crystal	symmetry	system	method	remark	result
(100) tetragonal Co2HfSi2 surface	I4/mmm, no. 139	7.4-Å-thick slab	DFT-PBEsol	-	density of states within about 0.2 eV of the Fermi energy 0.953 states/eV per atom
ZrCuSiAs	P4/nmm	(100) surface, 7.3 Å film	DFT-r2SCAN	-	density of states within about 0.2 eV of the Fermi energy 0.480 states/eV per atom
K	Im-3m	(111) surface, 16.8 Å film	PBE+D2	-	density of states within about 0.2 eV of the Fermi energy 0.896 states/eV per atom
trigonal HgSnN2	P3m1, no. 156	-	DFT-PBEsol	-	density of states within about 0.2 eV of the Fermi energy 0.254 states/eV per atom; Fermi velocity averaged over the Fermi surface 1.718 10⁵ m/s
(11-20) hexagonal LaGa2 surface	P6/mmm, no. 191	10.7-Å-thick slab	DFT-PBE	-	density of states within about 0.2 eV of the Fermi energy 0.877 states/eV per atom
(10-10) NiAs-type chromium monoantimonide surface	-	13.9-Å-thick slab	DFT-PBE	-	density of states within about 0.2 eV of the Fermi energy 0.514 states/eV per atom; spin polarization near the Fermi level 43.66 %; maximum local spin moment 3.062 Bohr magnetons
bct Sn	I4/mmm	(110) surface, 20.1 Å film	DFT-PBEsol	-	density of states within about 0.2 eV of the Fermi energy 0.589 states/eV per atom
(010) orthorhombic titanium monosilicide surface	Cmmm, no. 65	12.5-Å-thick slab	DFT-PBE	-	density of states within about 0.2 eV of the Fermi energy 0.687 states/eV per atom
monoclinic PdNiSi2	P21/m, no. 11	-	DFT-PBEsol	-	density of states within about 0.2 eV of the Fermi energy 0.323 states/eV per atom
rock-salt InP	Fm-3m	(001) surface, 13.7 Å film	LDA (VWN)	-	density of states within about 0.2 eV of the Fermi energy 0.543 states/eV per atom
(0001) hexagonal ReFe3 surface	P63/mmc, no. 194	4.0-Å-thick slab	DFT-PBE	doubtful	density of states within about 0.2 eV of the Fermi energy 1.734 states/eV per atom
monoclinic RuIr6	C2/m, no. 12	-	DFT-PBE	-	density of states within about 0.2 eV of the Fermi energy 0.890 states/eV per atom